Compound	Space group	Functional	Equilibrium electron-hole pair density of the undoped crystal at 900 K [cm⁻³]
AgHg2AlS4	I-42m	HSE06 + spin-orbit coupling	5.6e+15
chalcopyrite MgSiAs₂	I4̄2d	HSE06 + spin-orbit coupling	5.9e+14